tetragonal MgCa₁₂Sr₃ [P4/mmm] | DFT-r2SCAN | stiffness coefficient c11: 21.5 GPa | stiffness coefficient c12: 13.3 GPa | stiffness coefficient c13: 15.4 GPa | stiffness coefficient c33: 19.6 GPa | stiffness coefficient c44: 14.7 GPa | stiffness coefficient c66: 13.7 GPa
monoclinic AuAg₃Ba₄ [Pm] | DFT-r2SCAN | stiffness coefficient c46: -0.1 GPa
hexagonal ZrPd₂Sb [P6₃/mmc] | DFT-r2SCAN | stiffness coefficient c11: 220 GPa | stiffness coefficient c12: 157 GPa | stiffness coefficient c13: 104 GPa | stiffness coefficient c33: 189 GPa | stiffness coefficient c44: 43.1 GPa
monoclinic Ir₂AlSr₆O₁₂ [C2/m] | DFT-r2SCAN | stiffness coefficient c11: 240 GPa | stiffness coefficient c12: 103 GPa | stiffness coefficient c13: 80.5 GPa | stiffness coefficient c22: 239 GPa | stiffness coefficient c23: 82.2 GPa | stiffness coefficient c33: 257 GPa
C4H16Ga2MnN4S4 [C2/c] | r2SCAN+rVV10 | stiffness coefficient c11: 47.4 GPa | stiffness coefficient c12: 15.2 GPa | stiffness coefficient c13: 13.9 GPa | stiffness coefficient c22: 28.9 GPa | stiffness coefficient c23: 13.7 GPa | stiffness coefficient c33: 54.2 GPa
monoclinic SrFe₃P₄O₁₄ [P2₁/c] | r2SCAN+U | stiffness coefficient c46: -3.1 GPa
BaAu2GaGe [I-4m2] | DFT-r2SCAN | stiffness coefficient c11: 113 GPa | stiffness coefficient c12: 32.5 GPa | stiffness coefficient c13: 53.6 GPa | stiffness coefficient c33: 87.9 GPa | stiffness coefficient c44: 34.2 GPa | stiffness coefficient c66: 13.1 GPa
monoclinic AgSiTeO₆ [C2/c] | DFT-r2SCAN | stiffness coefficient c11: 330 GPa | stiffness coefficient c12: 140 GPa | stiffness coefficient c13: 61.5 GPa | stiffness coefficient c22: 302 GPa | stiffness coefficient c23: 55.0 GPa | stiffness coefficient c33: 140 GPa
B19 IrW [Pmma] | DFT-r2SCAN | stiffness coefficient c44: 161 GPa | stiffness coefficient c55: 172 GPa | stiffness coefficient c66: 194 GPa
C10H14ClMnN5O5 [P-1] | r2SCAN+rVV10 | stiffness coefficient c45: 0.5 GPa | stiffness coefficient c46: 1.1 GPa | stiffness coefficient c56: 1.2 GPa
monoclinic CaSO₃ [P2₁/m] | DFT-r2SCAN | stiffness coefficient c44: 16.1 GPa | stiffness coefficient c55: 38.4 GPa | stiffness coefficient c66: 35.5 GPa | stiffness coefficient c15: 13.1 GPa | stiffness coefficient c25: 4.9 GPa | stiffness coefficient c35: 23.8 GPa
monoclinic Al₂Zn₄Mg₃ [C2/m] | DFT-r2SCAN | stiffness coefficient c44: 27.6 GPa | stiffness coefficient c55: 34.8 GPa | stiffness coefficient c66: 30.0 GPa | stiffness coefficient c15: -9.7 GPa | stiffness coefficient c25: -8.4 GPa | stiffness coefficient c35: -9.8 GPa
tetragonal Al₈Mn₄Tm [I4/mmm] | DFT-r2SCAN | stiffness coefficient c11: 243 GPa | stiffness coefficient c12: 29.5 GPa | stiffness coefficient c13: 33.5 GPa | stiffness coefficient c33: 204 GPa | stiffness coefficient c44: 77.3 GPa | stiffness coefficient c66: 75.2 GPa
Sb2Te3 [C2/m] | r2SCAN+rVV10 | stiffness coefficient c46: 15.1 GPa
orthorhombic Mn₂Zn₃O₇ [Cmc2₁] | r2SCAN+U | stiffness coefficient c11: 341 GPa | stiffness coefficient c12: 125 GPa | stiffness coefficient c13: 141 GPa | stiffness coefficient c22: 309 GPa | stiffness coefficient c23: 155 GPa | stiffness coefficient c33: 361 GPa
triclinic C₉H₁₂LiNO₃ [P1̄] | r2SCAN+rVV10 | stiffness coefficient c24: 3.7 GPa | stiffness coefficient c25: -1.3 GPa | stiffness coefficient c26: 1.9 GPa | stiffness coefficient c34: -0.8 GPa | stiffness coefficient c35: 4.3 GPa | stiffness coefficient c36: -0.2 GPa
C14H4N4F6 [P-1] | r2SCAN+rVV10 | stiffness coefficient c24: -0.3 GPa | stiffness coefficient c25: 0.5 GPa | stiffness coefficient c26: -7.0 GPa | stiffness coefficient c34: -0.6 GPa | stiffness coefficient c35: -1.6 GPa | stiffness coefficient c36: 2.1 GPa
SrCaNiGa [R3m] | r2SCAN+rVV10 | stiffness coefficient c11: 49.2 GPa | stiffness coefficient c12: 38.6 GPa | stiffness coefficient c13: 17.6 GPa | stiffness coefficient c33: 28.7 GPa | stiffness coefficient c44: 6.2 GPa | stiffness coefficient c14: 2.6 GPa
Ti2Se3S [Pm] | r2SCAN+rVV10 | stiffness coefficient c11: 125 GPa | stiffness coefficient c12: 27.7 GPa | stiffness coefficient c13: 11.6 GPa | stiffness coefficient c22: 124 GPa | stiffness coefficient c23: 12.0 GPa | stiffness coefficient c33: 39.0 GPa
Rb2CoSe2 [Ibam] | r2SCAN+rVV10 | stiffness coefficient c44: 2.9 GPa | stiffness coefficient c55: 11.0 GPa | stiffness coefficient c66: 6.4 GPa
orthorhombic SnLa [Cmcm] | DFT-r2SCAN | stiffness coefficient c44: 17.9 GPa | stiffness coefficient c55: 65.0 GPa | stiffness coefficient c66: 29.0 GPa
hexagonal Pd₆YSi₄ [P6̄m2] | DFT-r2SCAN | stiffness coefficient c11: 244 GPa | stiffness coefficient c12: 134 GPa | stiffness coefficient c13: 141 GPa | stiffness coefficient c33: 232 GPa | stiffness coefficient c44: 64.6 GPa
triclinic C₁₅H₁₆O₄S [P1̄] | r2SCAN+rVV10 | stiffness coefficient c11: 21.2 GPa | stiffness coefficient c12: 8.3 GPa | stiffness coefficient c13: 8.6 GPa | stiffness coefficient c22: 21.4 GPa | stiffness coefficient c23: 9.2 GPa | stiffness coefficient c33: 16.7 GPa
Mg4In2Ga5 [P2/m] | DFT-r2SCAN | stiffness coefficient c46: 0.3 GPa